Computed values

Task: estimate the HSE06 on r2SCAN geometries result for an O atom (bonded to 1 In and 2 Ga; 3.49 Å from the defect) at an O vacancy holding one H (charge -1; as H on metal; the missing O was bonded to 1 In and 2 Ga; nearest metals Ga at 1.7 Å, Ga at 1.8 Å, In at 2.5 Å, Ga at 3.4 Å and Zn at 3.4 Å) in InGaZnO4 (amorphous, quench rate = 270 K/ps) (remark: such values missed their lab check; a learned potential made the glass; metals trap two of the electrons, and in HSE06 such forms are almost never as stable as charge +1; includes a lasting rearrangement of the glass).
Answer: ¹⁷O QCC (C_Q) 6.46 MHz

Q: What does LAK on r2SCAN geometries give for an O atom (bonded to 1 In and 2 Ga; 3.90 Å from the defect) at an O vacancy holding one H (charge -1; as H on metal; the missing O was bonded to 1 Ga and 3 Zn; nearest metals Zn at 1.7 Å, Zn at 1.8 Å, Zn at 2.3 Å, Ga at 2.8 Å and In at 3.5 Å) in amorphous 1:2:1 indium-gallium-zinc oxide (remark: such values missed their lab check; a learned potential made the glass; metals trap two of the electrons, and in HSE06 such forms are almost never as stable as charge +1)?
A: The ¹⁷O QCC (C_Q) is 4.31 MHz.

Task: estimate the LAK on r2SCAN geometries result for an O atom (bonded to 2 In, 1 Ga and 1 Zn; 2.53 Å from the defect) at an O vacancy holding one H (charge +1; as H on metal; the missing O was bonded to 2 In, 1 Ga and 1 Zn; nearest metals In at 2.0 Å, In at 2.2 Å, Ga at 2.3 Å, Zn at 2.9 Å and Ga at 3.3 Å) in amorphous 3:1:2 indium-gallium-zinc oxide (remark: such values missed their lab check; a learned potential made the glass).
Answer: ¹⁷O QCC (C_Q) -2.07 MHz

Task: estimate the LAK on r2SCAN geometries result for an O atom (bonded to 2 In, 1 Ga and 1 Zn; 3.29 Å from the defect) at interstitial H (charge +1; as a hydroxyl; nearest metals In at 2.6 Å, Ga at 2.6 Å, In at 2.7 Å, Ga at 2.8 Å and In at 2.8 Å) in amorphous 2:1:1 indium-gallium-zinc oxide (remark: such values missed their lab check; a learned potential made the glass).
Answer: ¹⁷O QCC (C_Q) 2.39 MHz

Task: estimate the LAK on r2SCAN geometries result for an O atom (bonded to 2 In and 1 Zn at 1.92 to 2.12 Å) in amorphous 1:1:2 indium-gallium-zinc oxide (defect-free, quenched sample 2) (remark: such values missed their lab check; a learned potential made the glass).
Answer: ¹⁷O QCC (C_Q) 3.92 MHz

Task: estimate the HSE06 on r2SCAN geometries result for an O atom (of a hydroxyl; neighbours Zn at 1.99 Å (which has 4 O), In at 2.13 Å (5 O), Zn at 2.41 Å (5 O); H at 1.000 Å; 1.0 Å from the defect) at interstitial H (charge +1; as a hydroxyl; nearest metals Zn at 2.4 Å, Zn at 2.4 Å, In at 2.6 Å, Zn at 2.8 Å and Zn at 2.9 Å) in amorphous 3:1:1 indium-gallium-zinc oxide (remark: such values missed their lab check; a learned potential made the glass; the sign means little, as η is near 1).
Answer: ¹⁷O QCC (C_Q) 4.03 MHz and quadrupolar asymmetry parameter ηQ 0.88

Task: estimate the HSE06 on r2SCAN geometries result for an O atom (bonded to 3 Ga; 3.70 Å from the defect) at interstitial H (charge +1; as a hydroxyl; nearest metals Ga at 2.4 Å, Ga at 2.5 Å, Ga at 2.8 Å, Ga at 3.3 Å and Ga at 3.3 Å) in amorphous Ga2O3 (remark: such values missed their lab check; a learned potential made the glass; includes a lasting rearrangement of the glass).
Answer: ¹⁷O QCC (C_Q) 5.20 MHz